When GdMnGe2O7 (space group Cmme) is calculated with r2SCAN+U, the atomic volume is 11.5 A^3/atom.
When ErMn6Ge6 (space group P6/mmm) is calculated with DFT (r2SCAN) (remark: 4f moments left out), the maximum magnetic moment on an individual atom is 2.44 Bohr magnetons, the saturation magnetization is 0.00 T, the absolute spin polarisation at the Fermi level is 0.00 % and the energetic preference for ferromagnetism over the lowest-lying alternative ordering is -20 meV per magnetic atom.
When cubic pyrochlore Cd2Nb2O7 is calculated with DFT (r2SCAN), the bulk modulus is 165 GPa.
We ran DFT (r2SCAN) on the (2 1 1) surface plane of BaSrMo2O6 (space group Fm-3m) and found that its work function φ is 3.45 eV.
We ran r2SCANh on CaLaMgSbO6 (space group Pc) and found that its computed min. direct gap is 5.83 eV and its mass per unit volume is 5.72 g/cm3.
When the (1 0 1) surface plane of HgSnAs2 (space group I-42d) is calculated with r2SCAN+rVV10, the specific surface energy is 0.52 J/m².
When ScAlGe (space group Cmcm) is calculated with DFT (r2SCAN), the r2SCAN electron-phonon resistivity at 300 K in the lowest-resistivity direction, including any SOC correction is 16.06 μΩ cm.
We ran DFT (r2SCAN) on the (0 0 1) surface plane of LaSbO4 (space group P21/c) and found that its specific surface energy is 1.19 J/m².
We ran r2SCAN's bands fitted to HSE06's (with spin-orbit coupling) on NbCoSn (space group F-43m) and found that its energy gap Eg of the band structure used, at the HSE06+SOC level is 1.41 eV.
We ran DFT (r2SCAN) on Ba3InN (space group Imma) and found that its N EFG Vzz is -0.03 10²¹ V/m², its EFG asymmetry parameter η at N is 0.59 and its position of the highest-frequency N-14 NQR line is 0.0146 MHz.
We ran PBEsol, with HSE06's band energies on CaGeF6 (space group Fm-3m) and found that its acoustic scattering fraction of the p-type resistivity ρac/ρ (nearest 5%) is 0.00 %, its hole momentum relaxation time is 2 fs, its μp along the axis of maximum hole mobility, from full matrix elements is 0.0 cm² V⁻¹ s⁻¹, its p-type Seebeck coefficient magnitude predicted by that model for 10¹⁸ carriers/cm³ is 790 μV/K, its HSE06 valence-band density-of-states mass is 16.42 m_0 and its hole mobility weighted by the density-of-states effective mass to the power 3/2 is 33 cm² V⁻¹ s⁻¹.
When ordered Mg0.75Zn0.25Te (space group P-43m) (temperature: 300) is calculated with DFT (PBEsol), the lattice thermal conductivity κl parallel to c at T = 300 K from Boltzmann transport calculations with the PBEsol functional is 8.32 W/m·K.
When ZnGa4As4S (space group R3m) is calculated with r2SCAN, of the electrons alone, at long wavelengths, the birefringence Δn is 0.095 and the refractive index (RI) is 3.174.
We ran DFT (r2SCAN) on Pd5Ag2Sb (space group I4/mmm) and found that its atomic volume is 16.1 A^3/atom.
When the (11-21) surface plane of LaMn2Ni3 (space group P6/mmm) is calculated with DFT (r2SCAN), the specific surface energy is 1.58 J/m².
We ran DFT (r2SCAN) on δ1-MoN and found that its computed energy gap is 0.00 eV. As measured, MoN (hexagonal, ordered, P63mc) has a band gap of 0 eV (a metal, no gap).